[DFT (r2SCAN)] cubic AuLuSi in F-43m, #216: magnetization M = 0.0 Bohr magnetons per atom
[DFT (r2SCAN)] Sr6HoSc(BO3)6 in R-3 (remark: 4f moments left out): magnetization M = 0.0 Bohr magnetons per atom
[hybrid DFT (HSE06)] monoclinic ZnK4SeS2 in P2_1, #4: magnetization M = 0.0 Bohr magnetons per atom
[optB86b-vdW] rhombohedral TlOH in R3m, #160: magnetization M = 0.0 Bohr magnetons per atom
[r2SCAN+D4] Li4Ag2PoTe2 in P-3m1: magnetization M = 0.0 Bohr magnetons per atom
[hybrid DFT (HSE06)] CdBe3Te4 in Pmn21: magnetization M = 0.0 Bohr magnetons per atom
[DFT (r2SCAN)] trigonal InCuAs2Se6 in P31c, #159: magnetization M = 0.0 Bohr magnetons per atom
[r2SCAN+U] monoclinic Au3FeCo2O6 in C2/m, #12: magnetization M = 0.0 Bohr magnetons per atom
[DFT (r2SCAN)] tetragonal BeMoNb4Si2 in I4/mcm, #140: magnetization M = 0.0 Bohr magnetons per atom
[DFT (r2SCAN)] tetragonal Fe2Pr2O3S2 in I4/mmm, #139 (remark: 4f moments left out): magnetization M = 0.0 Bohr magnetons per atom
[r2SCAN+rVV10] triclinic Pt4Ge3Sb2Te3 in P-1, #2: magnetization M = 0.0 Bohr magnetons per atom
[r2SCAN+rVV10] MgPd3O6 in Cmmm: magnetization M = 0.0 Bohr magnetons per atom
[optB86b-vdW] trigonal Pt2NaS3 in P-3m1, #164: magnetization M = 0.0 Bohr magnetons per atom
[r2SCAN+U] monoclinic VTi2Ni4Cu7O14 in C2/m, #12 (remark: the magnetic order is undecided): magnetization M = 0.3 Bohr magnetons per atom
[r2SCAN+rVV10] InGa3As4 in P-43m: magnetization M = 0.0 Bohr magnetons per atom
[DFT (r2SCAN)] trigonal ordered Na0.5Li0.5Si6C6 in P3m1, #156: magnetization M = 0.0 Bohr magnetons per atom
[DFT (r2SCAN)] tetragonal ordered Cu2Cd0.5Zn0.5O4 in I-4m2, #119: magnetization M = 0.0 Bohr magnetons per atom
[r2SCAN+rVV10] trigonal Bi7Te in P-3m1, #164: magnetization M = 0.0 Bohr magnetons per atom
[r2SCAN+rVV10] tetragonal IrLaC2 in P4_1, #76: magnetization M = 0.0 Bohr magnetons per atom
[vdW-DF-cx] hexagonal Bi2Te3 in P6_3/mmc, #194: magnetization M = 0.0 Bohr magnetons per atom
[r2SCAN+D4] orthorhombic AtBr in Cmc2_1, #36: magnetization M = 0.0 Bohr magnetons per atom
[HSEsol] rhombohedral ordered InSe0.5S0.5 in R3m, #160: magnetization M = 0.0 Bohr magnetons per atom
[DFT (r2SCAN)] tetragonal NbZr2Se in P4/nmm, #129: magnetization M = 0.0 Bohr magnetons per atom
[DFT (r2SCAN)] rhombohedral InCdTe2 in R-3m, #166: magnetization M = 0.0 Bohr magnetons per atom